Relaxed structures from a DFT study of Si substituting for Ru at the coincidence interface of RuAl(110) with O-terminated α-quartz SiO2(0001)

They can include metastable forms and reference structures, such as a clean host or a free molecule. Learned potentials proposed many of the starting structures, and made any amorphous part.

A periodic cell (Al66O72Ru65Si31), relaxed in r2SCAN with the first 38 atoms held:
234
Lattice="0 8.4365 0 -14.9137 0 0 -0.4803 -0.4658 24.4985" pbc="T T T"
Si -7.204 1.386 21.048
Si -12.244 1.448 21.085
Si -4.684 5.603 21.059
Si -9.737 5.685 21.062
Si -2.287 1.564 21.209
Si -14.626 5.866 21.15
O -5.94 1.934 21.897
O -3.353 5.96 21.913
O -13.342 0.714 22.037
O -10.944 1.733 22.004
O -10.786 4.905 22.041
O -5.75 5.009 22.131
O -13.321 6.007 22.081
O -8.534 6.11 22.073
O -8.107 0.61 22.187
O -1.005 1.626 22.215
O -3.445 1.168 22.319
O -0.766 5.387 22.341
Al -2.356 5.418 23.339
Al -5.171 1.172 23.378
Al -14.395 1.254 23.397
Ru -10.044 3.383 23.498
Ru -6.549 3.363 23.513
Al -11.093 0.989 23.643
Al -8.234 5.227 23.639
Al -11.251 5.661 23.627
Ru -9.485 7.542 23.556
Ru -12.856 7.611 23.581
Ru -3.693 7.573 23.608
Al -8.305 1.555 23.715
Ru -0.801 3.388 23.709
Al -14.129 5.356 23.68
Ru -6.838 7.683 23.672
Al -2.236 1.227 23.808
Ru -3.743 3.349 23.796
Al -5.337 5.646 23.759
Ru -0.823 7.485 23.801
Ru -12.723 3.238 23.884
Ru -6.242 1.72 1.101
Ru -12.247 1.819 1.055
Ru -3.241 5.913 1.112
Ru -9.247 5.962 1.139
Ru -0.342 6.014 1.145
Ru -9.266 1.729 1.182
Ru -0.244 1.704 1.197
Ru -3.337 1.765 1.184
Al -7.771 3.845 1.161
Al -4.845 3.872 1.242
Ru -12.219 5.931 1.181
Ru -6.303 5.97 1.178
Al -10.745 8.053 1.157
Al -4.757 8.057 1.196
Al -1.737 3.824 1.292
Al -13.814 3.899 1.325
Al -10.641 3.879 1.313
Al -13.65 8.065 1.262
Al -7.78 8.071 1.254
Al -1.863 8.109 1.277
Al -13.688 1.731 3.323
Al -10.762 1.746 3.309
Al -7.737 1.724 3.281
Al -4.814 1.746 3.298
Al -1.79 1.731 3.298
Ru -9.226 3.83 3.343
Ru -3.29 3.838 3.303
Ru -6.294 3.858 3.287
Al -10.726 5.944 3.317
Al -4.754 5.948 3.268
Al -13.726 5.96 3.321
Al -7.792 5.967 3.301
Al -1.798 5.958 3.311
Ru -12.205 8.056 3.315
Ru -9.268 8.071 3.3
Ru -6.26 8.054 3.312
Ru -3.308 8.068 3.313
Ru -0.295 8.063 3.306
Ru -12.23 3.847 3.35
Ru -0.299 3.842 3.374
Ru -9.25 1.746 5.437
Ru -6.266 1.73 5.411
Ru -3.299 1.74 5.393
Ru -0.285 1.737 5.424
Al -7.725 3.847 5.414
Al -1.818 3.844 5.422
Al -4.788 3.857 5.374
Ru -9.251 5.939 5.446
Ru -6.263 5.97 5.387
Ru -3.281 5.964 5.407
Ru -0.313 5.952 5.434
Al -13.755 8.05 5.403
Al -10.7 8.061 5.42
Al -7.789 8.066 5.41
Al -4.77 8.069 5.43
Al -1.783 8.074 5.397
Ru -12.236 1.701 5.473
Al -13.677 3.847 5.471
Al -10.767 3.838 5.451
Ru -12.222 5.967 5.474
Al -10.766 1.735 7.55
Al -7.74 1.72 7.494
Al -4.756 1.748 7.547
Al -1.81 1.749 7.456
Ru -9.224 3.834 7.535
Ru -6.256 3.837 7.518
Ru -0.312 3.845 7.508
Ru -3.329 3.864 7.489
Al -13.765 5.919 7.521
Al -7.742 5.98 7.478
Al -4.77 5.98 7.475
Ru -12.266 8.052 7.549
Ru -6.293 8.085 7.506
Ru -3.231 8.077 7.505
Al -13.74 1.762 7.573
Al -10.726 5.932 7.563
Al -1.801 5.972 7.567
Ru -9.32 8.071 7.642
Ru -0.264 8.065 7.594
Ru -12.174 3.825 7.734
Si -7.68 3.884 9.437
Al -4.757 8.208 9.433
Al -1.864 3.968 9.451
Ru -9.246 1.762 9.618
Al -13.962 3.82 9.624
Ru -9.177 5.889 9.641
Ru -6.24 5.902 9.623
Al -7.601 8.05 9.647
Ru -0.424 1.716 9.677
Al -4.693 3.829 9.651
Ru -12.332 5.847 9.676
Ru -13.587 8.018 9.688
Al -1.791 8.004 9.677
Ru -10.975 8.051 9.715
Ru -3.16 1.776 9.754
Ru -6.301 1.858 9.756
Ru -3.409 6.037 9.762
Ru -0.303 5.955 9.798
Ru -12.32 1.762 9.86
Ru -10.398 3.815 9.903
Ru -12.231 3.651 11.44
Ru -9.305 7.922 11.478
Al -7.81 1.657 11.621
Al -10.829 5.962 11.629
Al -4.894 6.727 11.613
Al -4.702 1.605 11.712
Al -1.476 2.607 11.735
Al -1.967 5.674 11.727
Al -14.11 1.08 11.768
Al -7.612 6.002 11.773
Al -13.63 6.261 11.936
Al -10.519 1.836 11.976
O -4.659 -0.013 12.646
O -2.263 3.998 12.66
O -7.675 4.626 12.819
O -14.497 8.014 12.808
O -8.926 2.411 12.884
O -13.529 4.628 12.886
O -11.997 6.656 12.935
O -6.292 6.718 12.901
O -14.92 2.374 12.965
O -10.482 0.401 13.084
O -4.537 2.677 13.079
O -1.841 6.661 13.148
Si -3.472 3.631 13.759
Si -8.42 3.668 13.809
Si -0.845 7.678 13.844
Si -5.71 7.932 13.815
Si -14.075 3.477 13.885
Si -11.273 7.722 13.945
O -6.805 0.581 14.292
O -4.182 4.974 14.316
O -1.687 0.542 14.353
O -9.671 4.398 14.552
O -12.936 2.664 14.729
O -12.38 0.08 14.81
O -14.994 4.305 14.927
O -10.247 6.946 14.937
O -2.727 2.894 14.989
O -7.447 3.041 14.954
O -15.068 6.994 15.138
O -4.97 7.333 15.113
Si -2.121 1.525 15.57
Si -7.087 1.596 15.561
Si -9.694 5.601 15.645
Si -4.487 5.872 15.631
Si -12.359 1.457 15.657
Si -14.676 5.607 15.839
O -10.848 1.751 16.159
O -13.109 5.678 16.216
O -8.195 5.837 16.213
O -5.737 1.705 16.426
O -0.805 1.89 16.417
O -8.316 1.047 16.459
O -3.113 6.049 16.451
O -3.216 0.875 16.566
O -5.644 5.235 16.572
O -10.644 5.168 16.877
O -13.27 1.205 16.961
Si -9.714 1.315 17.243
O -0.618 5.436 17.186
Si -7.078 5.414 17.316
Si -4.574 1.147 17.398
Si -12.121 5.422 17.469
Si -14.741 1.381 17.582
Si -2.154 5.543 17.641
O -10.122 -0.055 18.014
O -5.01 -0.248 18.067
O -7.48 4.04 18.075
O -2.614 4.081 18.12
O -0.382 -0.011 18.178
O -9.568 2.507 18.323
O -12.627 4.114 18.269
O -7.003 6.576 18.44
O -12.107 6.7 18.459
O -4.352 2.214 18.596
O -14.678 2.483 18.759
O -2.202 6.602 18.861
Si -8.57 3.479 19.148
Si -6.035 7.627 19.184
Si -11.099 7.762 19.156
Si -3.547 3.436 19.255
Si -13.647 3.555 19.388
Si -1.236 7.78 19.384
O -6.895 0.392 19.814
O -11.961 0.53 19.79
O -4.536 4.552 19.838
O -9.348 4.717 19.822
O -14.526 4.758 20.001
O -2.18 0.448 20.071
O -10.297 7.033 20.35
O -7.908 2.66 20.359
O -5.213 6.968 20.391
O -2.615 2.958 20.496
O -15.123 7.244 20.504
O -12.823 2.869 20.579

A periodic cell (Al66O72Ru65Si31), relaxed in r2SCAN with the first 38 atoms held:
234
Lattice="0 8.4365 0 -14.9137 0 0 -0.4803 -0.4658 24.4985" pbc="T T T"
Si -7.204 1.386 21.048
Si -12.244 1.448 21.085
Si -4.684 5.603 21.059
Si -9.737 5.685 21.062
Si -2.287 1.564 21.209
Si -14.626 5.866 21.15
O -5.94 1.934 21.897
O -3.353 5.96 21.913
O -13.342 0.714 22.037
O -10.944 1.733 22.004
O -10.786 4.905 22.041
O -5.75 5.009 22.131
O -13.321 6.007 22.081
O -8.534 6.11 22.073
O -8.107 0.61 22.187
O -1.005 1.626 22.215
O -3.445 1.168 22.319
O -0.766 5.387 22.341
Al -2.356 5.418 23.339
Al -5.171 1.172 23.378
Al -14.395 1.254 23.397
Ru -10.044 3.383 23.498
Ru -6.549 3.363 23.513
Al -11.093 0.989 23.643
Al -8.234 5.227 23.639
Al -11.251 5.661 23.627
Ru -9.485 7.542 23.556
Ru -12.856 7.611 23.581
Ru -3.693 7.573 23.608
Al -8.305 1.555 23.715
Ru -0.801 3.388 23.709
Al -14.129 5.356 23.68
Ru -6.838 7.683 23.672
Al -2.236 1.227 23.808
Ru -3.743 3.349 23.796
Al -5.337 5.646 23.759
Ru -0.823 7.485 23.801
Ru -12.723 3.238 23.884
Ru -6.25 1.722 1.101
Ru -12.251 1.82 1.058
Ru -3.244 5.916 1.109
Ru -9.252 5.962 1.141
Ru -0.345 6.015 1.143
Ru -9.27 1.733 1.185
Ru -0.245 1.706 1.197
Ru -3.341 1.768 1.181
Al -7.779 3.846 1.16
Al -4.851 3.874 1.24
Ru -12.222 5.931 1.182
Ru -6.309 5.972 1.177
Al -10.748 8.055 1.161
Al -4.762 8.062 1.194
Al -1.738 3.826 1.288
Al -13.818 3.9 1.326
Al -10.646 3.88 1.315
Al -13.652 8.066 1.26
Al -7.788 8.073 1.254
Al -1.867 8.111 1.273
Al -13.689 1.736 3.331
Al -10.773 1.746 3.324
Al -7.75 1.73 3.293
Al -1.793 1.738 3.293
Al -4.828 1.755 3.294
Ru -9.237 3.833 3.345
Ru -3.293 3.847 3.292
Ru -6.307 3.868 3.279
Al -10.737 5.95 3.323
Al -13.731 5.964 3.322
Al -7.805 5.976 3.309
Al -4.761 5.957 3.264
Al -1.803 5.967 3.308
Ru -12.215 8.061 3.312
Ru -9.273 8.078 3.307
Ru -6.27 8.063 3.31
Ru -3.313 8.079 3.304
Ru -0.301 8.069 3.298
Ru -0.307 3.848 3.375
Ru -12.24 3.85 3.352
Al -4.783 3.869 5.342
Ru -0.294 1.75 5.423
Ru -6.28 1.76 5.421
Ru -3.309 1.752 5.377
Al -10.802 3.839 5.44
Al -7.74 3.86 5.409
Al -1.838 3.861 5.417
Ru -6.269 5.973 5.387
Ru -3.29 5.985 5.397
Ru -0.322 5.961 5.433
Al -13.77 8.056 5.39
Al -10.712 8.065 5.411
Al -7.792 8.081 5.403
Al -4.783 8.088 5.415
Al -1.79 8.085 5.38
Ru -12.251 1.701 5.507
Ru -9.269 1.761 5.471
Al -13.689 3.852 5.479
Ru -9.273 5.939 5.466
Ru -12.24 5.966 5.481
Al -1.839 1.778 7.422
Al -7.745 1.728 7.528
Al -4.752 1.768 7.535
Ru -9.254 3.834 7.549
Ru -6.254 3.86 7.509
Ru -3.369 3.895 7.488
Ru -0.348 3.862 7.508
Al -13.799 5.919 7.538
Al -7.738 6.02 7.457
Al -4.762 6.024 7.456
Ru -12.273 8.019 7.526
Ru -6.28 8.117 7.497
Ru -3.237 8.102 7.491
Al -10.791 1.725 7.613
Al -13.761 1.788 7.601
Al -10.765 5.934 7.587
Al -1.818 5.998 7.559
Ru -9.321 8.068 7.636
Ru -0.279 8.083 7.578
Ru -12.178 3.825 7.774
Al -4.721 8.255 9.437
Ru -7.769 4.042 9.517
Al -1.909 4.047 9.453
Ru -9.227 1.7 9.636
Al -14.039 3.849 9.601
Ru -6.222 6.024 9.586
Ru -9.157 6.129 9.621
Ru -13.597 8.19 9.618
Ru -3.15 1.823 9.73
Ru -0.537 1.78 9.695
Ru -6.254 1.851 9.733
Al -4.767 3.87 9.665
Ru -12.4 5.856 9.721
Al -1.81 8.018 9.662
Ru -10.969 8.137 9.695
Al -7.545 8.17 9.672
Ru -0.329 6.007 9.831
Ru -3.428 6.066 9.774
Ru -10.346 3.938 9.892
Ru -12.357 1.934 10.07
Si -12.227 3.926 11.274
Al -7.774 2.608 11.524
Ru -9.206 7.862 11.522
Al -10.838 6.121 11.579
Al -4.934 6.728 11.606
Al -14.13 1.209 11.711
Al -4.734 1.596 11.704
Al -13.68 6.832 11.73
Al -10.465 1.701 11.811
Al -1.338 2.825 11.764
Al -7.598 5.847 11.758
Al -1.972 5.79 11.751
O -4.799 -0.044 12.622
O -2.245 4.09 12.696
O -7.554 4.255 12.685
O -14.544 8.186 12.806
O -9.094 2.431 12.887
O -14.782 2.52 12.942
O -12.656 4.062 12.876
O -6.355 6.592 12.948
O -12.117 6.729 12.898
O -10.528 0.408 13.07
O -4.428 2.615 13.099
O -1.871 6.779 13.181
Si -8.489 3.594 13.848
Si -3.446 3.659 13.773
Si -0.883 7.817 13.85
Si -5.811 7.873 13.81
Si -13.784 3.467 13.86
Si -11.337 7.755 13.93
O -6.898 0.514 14.317
O -1.708 0.702 14.313
O -4.239 4.969 14.296
O -9.616 4.541 14.481
O -14.659 4.655 14.508
O -12.431 0.099 14.822
O -10.324 6.987 14.943
O -13 2.648 15
O -7.566 2.968 15.013
O -2.666 3.032 15.051
O -5.015 7.329 15.103
O -15.09 7.185 15.167
Si -7.119 1.525 15.589
Si -2.093 1.628 15.59
Si -9.716 5.672 15.647
Si -4.535 5.866 15.614
Si -14.623 5.748 15.712
Si -12.359 1.39 15.782
O -10.827 1.68 16.209
O -8.231 5.905 16.242
O -13.113 5.835 16.256
O -5.733 1.687 16.387
O -0.735 1.918 16.408
O -3.173 6.046 16.446
O -8.293 0.974 16.549
O -5.699 5.22 16.541
O -3.19 0.95 16.567
O -10.676 5.152 16.836
O -0.674 5.303 16.921
O -13.237 1.091 17.094
Si -9.698 1.265 17.303
Si -7.106 5.433 17.322
Si -4.57 1.166 17.384
Si -12.136 5.431 17.473
Si -14.736 1.366 17.614
Si -2.143 5.497 17.552
O -4.991 -0.233 18.059
O -10.114 -0.105 18.057
O -7.52 4.053 18.061
O -2.604 4.052 18.084
O -0.434 -0.009 18.173
O -12.674 4.098 18.207
O -9.574 2.48 18.358
O -6.985 6.584 18.446
O -12.085 6.647 18.53
O -4.386 2.239 18.582
O -14.694 2.472 18.786
O -2.115 6.535 18.794
Si -3.543 3.44 19.236
Si -8.581 3.478 19.157
Si -6.015 7.641 19.181
Si -11.103 7.744 19.199
Si -13.651 3.553 19.378
Si -1.251 7.758 19.385
O -6.885 0.401 19.808
O -11.969 0.52 19.797
O -4.515 4.565 19.829
O -9.366 4.723 19.811
O -14.516 4.768 19.987
O -2.207 0.408 20.091
O -7.899 2.671 20.362
O -5.199 6.974 20.386
O -10.288 7.052 20.397
O -2.604 2.943 20.464
O -15.124 7.243 20.501
O -12.799 2.873 20.554

A periodic cell (Al66O72Ru65Si31), relaxed in r2SCAN with the first 38 atoms held:
234
Lattice="0 8.4365 0 -14.9137 0 0 -0.4803 -0.4658 24.4985" pbc="T T T"
Si -7.204 1.386 21.048
Si -12.244 1.448 21.085
Si -4.684 5.603 21.059
Si -9.737 5.685 21.062
Si -2.287 1.564 21.209
Si -14.626 5.866 21.15
O -5.94 1.934 21.897
O -3.353 5.96 21.913
O -13.342 0.714 22.037
O -10.944 1.733 22.004
O -10.786 4.905 22.041
O -5.75 5.009 22.131
O -13.321 6.007 22.081
O -8.534 6.11 22.073
O -8.107 0.61 22.187
O -1.005 1.626 22.215
O -3.445 1.168 22.319
O -0.766 5.387 22.341
Al -2.356 5.418 23.339
Al -5.171 1.172 23.378
Al -14.395 1.254 23.397
Ru -10.044 3.383 23.498
Ru -6.549 3.363 23.513
Al -11.093 0.989 23.643
Al -8.234 5.227 23.639
Al -11.251 5.661 23.627
Ru -9.485 7.542 23.556
Ru -12.856 7.611 23.581
Ru -3.693 7.573 23.608
Al -8.305 1.555 23.715
Ru -0.801 3.388 23.709
Al -14.129 5.356 23.68
Ru -6.838 7.683 23.672
Al -2.236 1.227 23.808
Ru -3.743 3.349 23.796
Al -5.337 5.646 23.759
Ru -0.823 7.485 23.801
Ru -12.723 3.238 23.884
Ru -6.242 1.718 1.104
Ru -12.247 1.818 1.052
Ru -3.24 5.911 1.112
Ru -9.244 5.959 1.138
Ru -0.345 6.012 1.147
Ru -9.263 1.728 1.181
Ru -0.246 1.703 1.198
Ru -3.337 1.762 1.187
Al -7.767 3.843 1.162
Al -4.842 3.869 1.248
Ru -12.219 5.929 1.178
Ru -6.301 5.966 1.18
Al -10.739 8.051 1.155
Al -4.76 8.056 1.197
Al -1.743 3.82 1.296
Al -13.82 3.897 1.322
Al -10.636 3.876 1.31
Al -13.65 8.063 1.259
Al -7.78 8.068 1.258
Al -1.86 8.108 1.278
Al -13.696 1.73 3.319
Al -10.755 1.742 3.304
Al -7.737 1.717 3.286
Al -4.814 1.743 3.307
Al -1.787 1.728 3.305
Ru -12.232 3.844 3.33
Ru -9.217 3.826 3.338
Ru -3.29 3.836 3.319
Ru -6.293 3.855 3.294
Al -10.721 5.941 3.31
Al -4.753 5.945 3.272
Al -13.731 5.957 3.318
Al -7.789 5.967 3.304
Al -1.797 5.958 3.318
Ru -12.203 8.055 3.309
Ru -9.269 8.067 3.31
Ru -6.261 8.052 3.32
Ru -3.31 8.067 3.305
Ru -0.287 8.061 3.308
Ru -0.305 3.842 3.375
Ru -12.238 1.709 5.443
Ru -9.242 1.747 5.447
Ru -6.271 1.731 5.428
Ru -3.296 1.746 5.399
Ru -0.281 1.726 5.442
Al -10.765 3.832 5.411
Al -7.717 3.843 5.433
Al -4.799 3.849 5.398
Al -1.808 3.844 5.446
Ru -9.247 5.921 5.446
Ru -12.224 5.955 5.443
Ru -6.262 5.961 5.397
Ru -3.282 5.955 5.409
Al -13.722 8.048 5.414
Al -10.711 8.055 5.433
Al -7.788 8.059 5.418
Al -4.761 8.067 5.426
Al -1.802 8.075 5.365
Al -13.688 3.847 5.453
Ru -0.309 5.966 5.453
Al -10.786 1.717 7.509
Al -7.738 1.711 7.542
Al -4.75 1.744 7.541
Al -1.815 1.776 7.47
Ru -0.283 3.847 7.53
Ru -3.354 3.863 7.514
Al -13.722 5.925 7.532
Al -10.742 5.936 7.517
Al -7.735 5.971 7.492
Al -4.764 5.982 7.477
Ru -6.265 8.079 7.503
Ru -3.205 8.074 7.498
Al -13.684 1.756 7.583
Ru -12.134 3.832 7.639
Ru -9.218 3.821 7.569
Ru -6.3 3.837 7.602
Al -1.804 5.945 7.569
Ru -12.254 8.046 7.577
Ru -9.277 8.052 7.619
Ru -0.305 8.075 7.551
Al -4.712 8.19 9.431
Al -1.858 3.947 9.453
Ru -9.338 1.606 9.604
Al -13.778 3.807 9.578
Ru -6.235 5.936 9.606
Ru -9.225 6.024 9.63
Si -10.948 8.029 9.556
Ru -6.232 1.792 9.728
Ru -0.393 1.759 9.671
Al -4.747 3.836 9.699
Ru -7.898 3.867 9.706
Ru -12.252 5.951 9.661
Ru -13.828 8.021 9.661
Al -1.775 8.013 9.681
Al -7.521 8.075 9.678
Ru -3.147 1.777 9.77
Ru -10.45 3.824 9.819
Ru -0.28 5.912 9.819
Ru -3.381 6.023 9.769
Ru -12.246 1.614 9.865
Ru -9.379 7.879 11.352
Al -7.839 1.732 11.532
Ru -12.219 3.619 11.488
Al -4.886 6.715 11.607
Al -4.678 1.567 11.718
Al -1.491 2.591 11.733
Al -1.98 5.654 11.745
Al -10.849 5.825 11.675
Al -14.047 1.107 11.772
Al -7.608 5.996 11.766
Al -13.587 6.276 11.926
Al -10.539 1.834 11.976
O -4.655 -0.038 12.656
O -2.273 3.987 12.665
O -7.716 4.615 12.809
O -14.456 8.024 12.807
O -8.934 2.378 12.877
O -13.554 4.636 12.864
O -6.275 6.678 12.898
O -10.476 0.363 13.035
O -14.938 2.372 12.957
O -11.978 6.633 12.952
O -4.552 2.662 13.075
O -1.79 6.65 13.146
Si -8.432 3.636 13.805
Si -3.483 3.61 13.759
Si -0.802 7.677 13.841
Si -5.712 7.9 13.817
Si -14.084 3.476 13.867
Si -11.247 7.712 13.94
O -6.807 0.543 14.3
O -4.184 4.953 14.324
O -1.662 0.527 14.356
O -9.67 4.363 14.573
O -12.936 2.655 14.698
O -12.342 0.074 14.815
O -7.432 3.017 14.928
O -14.987 4.299 14.926
O -10.208 6.93 14.915
O -2.733 2.867 14.982
O -15.027 6.993 15.136
O -4.969 7.31 15.118
Si -12.349 1.462 15.643
Si -2.115 1.507 15.568
Si -7.082 1.575 15.551
Si -9.674 5.588 15.644
Si -4.477 5.854 15.638
Si -14.657 5.6 15.836
O -10.844 1.77 16.157
O -13.089 5.652 16.212
O -8.17 5.817 16.203
O -5.733 1.692 16.419
O -0.81 1.89 16.422
O -3.095 6.039 16.443
O -8.316 1.048 16.456
O -3.212 0.854 16.562
O -5.623 5.219 16.592
O -13.268 1.214 16.943
O -10.622 5.185 16.888
Si -9.713 1.322 17.239
O -0.601 5.438 17.184
Si -7.064 5.406 17.321
Si -4.568 1.141 17.393
Si -12.105 5.423 17.472
Si -14.733 1.387 17.578
Si -2.138 5.543 17.638
O -10.123 -0.047 18.01
O -5.003 -0.248 18.074
O -7.47 4.037 18.085
O -2.597 4.085 18.126
O -0.366 -0.005 18.183
O -9.565 2.512 18.321
O -12.602 4.119 18.284
O -7 6.578 18.434
O -12.108 6.709 18.451
O -4.342 2.219 18.581
O -14.664 2.492 18.75
O -2.191 6.608 18.853
Si -8.568 3.479 19.151
Si -6.034 7.628 19.184
Si -11.098 7.766 19.152
Si -3.542 3.438 19.252
Si -13.637 3.56 19.389
Si -1.227 7.785 19.383
O -6.895 0.393 19.813
O -11.959 0.534 19.788
O -4.532 4.554 19.837
O -9.345 4.718 19.823
O -14.522 4.761 19.999
O -2.175 0.45 20.068
O -10.298 7.032 20.346
O -7.913 2.659 20.364
O -5.218 6.968 20.394
O -2.617 2.958 20.497
O -15.122 7.245 20.507
O -12.825 2.87 20.587

A periodic cell (Al66O72Ru65Si31), relaxed in r2SCAN with the first 38 atoms held:
234
Lattice="0 8.4365 0 -14.9137 0 0 -0.4803 -0.4658 24.4985" pbc="T T T"
Si -7.204 1.386 21.048
Si -12.244 1.448 21.085
Si -4.684 5.603 21.059
Si -9.737 5.685 21.062
Si -2.287 1.564 21.209
Si -14.626 5.866 21.15
O -5.94 1.934 21.897
O -3.353 5.96 21.913
O -13.342 0.714 22.037
O -10.944 1.733 22.004
O -10.786 4.905 22.041
O -5.75 5.009 22.131
O -13.321 6.007 22.081
O -8.534 6.11 22.073
O -8.107 0.61 22.187
O -1.005 1.626 22.215
O -3.445 1.168 22.319
O -0.766 5.387 22.341
Al -2.356 5.418 23.339
Al -5.171 1.172 23.378
Al -14.395 1.254 23.397
Ru -10.044 3.383 23.498
Ru -6.549 3.363 23.513
Al -11.093 0.989 23.643
Al -8.234 5.227 23.639
Al -11.251 5.661 23.627
Ru -9.485 7.542 23.556
Ru -12.856 7.611 23.581
Ru -3.693 7.573 23.608
Al -8.305 1.555 23.715
Ru -0.801 3.388 23.709
Al -14.129 5.356 23.68
Ru -6.838 7.683 23.672
Al -2.236 1.227 23.808
Ru -3.743 3.349 23.796
Al -5.337 5.646 23.759
Ru -0.823 7.485 23.801
Ru -12.723 3.238 23.884
Ru -6.245 1.721 1.104
Ru -12.248 1.82 1.052
Ru -3.244 5.912 1.113
Ru -9.246 5.963 1.139
Ru -0.346 6.014 1.144
Ru -9.264 1.73 1.181
Ru -0.247 1.704 1.196
Ru -3.341 1.765 1.184
Al -7.772 3.846 1.164
Al -4.849 3.871 1.248
Ru -12.22 5.93 1.178
Ru -6.303 5.968 1.18
Al -10.745 8.053 1.157
Al -4.761 8.057 1.2
Al -1.741 3.823 1.291
Al -13.818 3.899 1.324
Al -10.639 3.88 1.313
Al -13.651 8.064 1.258
Al -7.78 8.071 1.256
Al -1.867 8.108 1.277
Al -13.692 1.735 3.312
Al -10.765 1.747 3.303
Al -7.735 1.724 3.287
Al -4.823 1.749 3.308
Al -1.797 1.732 3.294
Ru -9.226 3.832 3.348
Ru -3.293 3.841 3.306
Ru -12.232 3.852 3.343
Ru -6.303 3.862 3.296
Al -10.727 5.946 3.314
Al -13.73 5.96 3.316
Al -7.791 5.972 3.307
Al -4.762 5.95 3.278
Al -1.803 5.961 3.311
Ru -12.21 8.058 3.307
Ru -9.27 8.075 3.302
Ru -6.265 8.057 3.32
Ru -3.312 8.071 3.315
Ru -0.294 8.064 3.302
Ru -0.308 3.845 3.373
Ru -12.244 1.699 5.446
Ru -9.248 1.749 5.432
Ru -3.301 1.739 5.392
Ru -0.293 1.741 5.412
Ru -6.277 1.751 5.441
Al -10.772 3.839 5.44
Al -1.832 3.849 5.432
Al -7.742 3.851 5.446
Al -4.784 3.858 5.373
Ru -9.256 5.942 5.448
Ru -6.274 5.958 5.412
Ru -3.282 5.971 5.406
Ru -0.314 5.953 5.435
Al -13.756 8.053 5.404
Al -10.71 8.063 5.42
Al -7.788 8.069 5.415
Al -4.782 8.072 5.431
Al -1.778 8.075 5.389
Al -13.687 3.848 5.458
Ru -12.231 5.971 5.464
Al -1.809 1.763 7.449
Al -10.764 1.726 7.492
Al -7.776 1.725 7.548
Al -4.741 1.738 7.537
Al -13.745 1.758 7.549
Ru -0.319 3.849 7.507
Ru -3.362 3.868 7.511
Al -13.76 5.925 7.535
Al -10.728 5.949 7.535
Al -7.769 5.987 7.511
Al -4.758 6.001 7.467
Ru -6.295 8.093 7.517
Ru -3.213 8.079 7.493
Ru -9.236 3.838 7.587
Ru -6.265 3.841 7.577
Al -1.8 5.966 7.565
Ru -12.274 8.054 7.559
Ru -9.33 8.07 7.625
Ru -0.268 8.068 7.589
Ru -12.2 3.82 7.661
Al -4.699 8.194 9.425
Al -1.852 3.971 9.453
Ru -9.355 1.763 9.62
Al -13.957 3.831 9.631
Si -10.538 3.877 9.601
Ru -6.206 5.994 9.601
Al -7.665 8.099 9.63
Ru -0.399 1.715 9.663
Ru -6.219 1.758 9.727
Al -4.755 3.835 9.699
Ru -7.682 3.9 9.666
Ru -12.255 5.819 9.673
Ru -9.211 5.917 9.676
Ru -13.581 8.017 9.708
Al -1.787 8.005 9.678
Ru -12.244 1.787 9.771
Ru -3.125 1.789 9.758
Ru -3.391 6.023 9.768
Ru -0.292 5.961 9.794
Ru -10.993 8.055 9.754
Ru -12.131 3.575 11.383
Al -7.826 1.893 11.501
Ru -9.294 7.874 11.483
Al -4.859 6.749 11.611
Al -4.645 1.569 11.713
Al -1.443 2.611 11.733
Al -1.949 5.672 11.733
Al -10.806 5.905 11.67
Al -14.039 1.113 11.761
Al -7.578 5.907 11.756
Al -13.581 6.249 11.907
Al -10.482 1.812 12.013
O -4.637 -0.024 12.668
O -2.247 3.995 12.658
O -13.437 4.595 12.807
O -14.463 8.051 12.797
O -14.894 2.386 12.946
O -8.911 2.42 12.894
O -7.605 4.592 12.888
O -11.977 6.652 12.946
O -6.284 6.716 12.858
O -10.436 0.377 13.101
O -4.523 2.67 13.062
O -1.792 6.665 13.144
Si -3.461 3.624 13.749
Si -14.013 3.485 13.835
Si -0.804 7.701 13.829
Si -5.719 7.913 13.809
Si -8.406 3.65 13.854
Si -11.254 7.714 13.957
O -6.81 0.556 14.299
O -1.67 0.552 14.337
O -4.177 4.963 14.306
O -9.661 4.394 14.57
O -12.906 2.67 14.719
O -12.359 0.083 14.812
O -14.935 4.347 14.848
O -2.72 2.893 14.986
O -7.459 3.009 15.005
O -10.235 6.938 14.954
O -15.028 7.025 15.131
O -4.989 7.306 15.109
Si -2.102 1.526 15.561
Si -7.079 1.556 15.578
Si -4.484 5.853 15.626
Si -12.335 1.464 15.652
Si -9.68 5.597 15.664
Si -14.647 5.621 15.806
O -10.82 1.747 16.154
O -13.085 5.678 16.212
O -8.177 5.827 16.22
O -5.716 1.674 16.421
O -0.781 1.895 16.4
O -3.107 6.042 16.439
O -8.296 1.004 16.488
O -3.188 0.87 16.566
O -5.629 5.21 16.576
O -10.626 5.17 16.9
O -13.246 1.222 16.959
O -0.609 5.417 17.138
Si -9.7 1.304 17.25
Si -7.06 5.407 17.323
Si -4.547 1.14 17.398
Si -12.112 5.424 17.474
Si -14.722 1.391 17.573
Si -2.135 5.542 17.62
O -10.123 -0.058 18.023
O -4.977 -0.248 18.084
O -7.465 4.041 18.093
O -2.593 4.088 18.123
O -0.36 0 18.177
O -9.555 2.506 18.319
O -12.617 4.117 18.275
O -6.981 6.581 18.433
O -12.111 6.703 18.462
O -4.336 2.223 18.583
O -14.673 2.494 18.749
O -2.172 6.608 18.835
Si -8.567 3.479 19.152
Si -6.021 7.633 19.186
Si -11.103 7.762 19.161
Si -3.536 3.443 19.251
Si -13.644 3.559 19.387
Si -1.22 7.788 19.377
O -6.887 0.398 19.81
O -11.963 0.532 19.79
O -4.528 4.558 19.834
O -9.347 4.718 19.822
O -14.526 4.76 19.999
O -2.171 0.449 20.067
O -7.916 2.66 20.368
O -10.301 7.032 20.355
O -5.215 6.972 20.401
O -2.613 2.96 20.497
O -15.119 7.246 20.504
O -12.826 2.869 20.581
